Calculated properties

## clean (0001) surface of cobalt, H2 adsorbed on a full inhibitor layer of bis(dimethylamino)dimethylsilane (bound by SiMe2(NMe2)2 → SiC6H17N2* + ½ H2; 0.7 per nm²), 1.47 nm² cell
rev-vdW-DF2//r2SCAN+rVV10 results
remark: r2SCAN+rVV10 missed its lab check on layers' densities and losses; includes a rearrangement of the surface
molecular adsorption energy (negative if bound): -0.12 eV

## bilayer of PtSSe (S-Pt-Se from the bottom) on H-MoTe2 sliding from AbA BaC to AbA CbA stacking, sites lettered from the bottom, anions in capitals, strained to a common lattice
LDA results
remark: not checked against measurements
peak interlayer shear stress (out of AbA CbA stacking): 897 MPa

## methylated amorphous SiO2 (a model of SiOCH), with 2.8 Si-CH3 and 1.4 OH per nm², reaction O-H* + Ru(chd)(CO)3 → O-Ru(CO)3(chd·H)* (Ru(chd)(CO)3 = tricarbonyl(1,3-cyclohexadiene)ruthenium) at a full inhibitor layer of (dimethylamino)trimethylsilane (bound by SiMe3(NMe2) + H* → SiC3H9* + C2H7N; 0.7 per nm²), 1.45 nm² cell, gas at 10 Pa
transition-state theory on r2SCAN+rVV10 results
remark: not checked against measurements; from a constrained structure, not a true saddle; one patch of a glass that a learned potential made; the slab may have a lower form; with estimated vibrations
log10 of the prefactor of the reaction from the adsorbed state in s⁻¹ (250 °C): 11.5
log10 of the rate constant of the reaction from the adsorbed state in s⁻¹ (250 °C): -26.8

## SiC (silicon carbide) (F-43m), As_Si at the (111) extrinsic stacking fault, charge +1
HSE06 on r2SCAN geometries results
remark: not checked against measurements
segregation energy (on the site nearest the fault plane, negative if bound, from the side of the polar fault on which the guest's energy is lower): 0.168 eV
segregation energy (on the lowest site near the fault, negative if bound, from the side of the polar fault on which the guest's energy is lower): 0.033 eV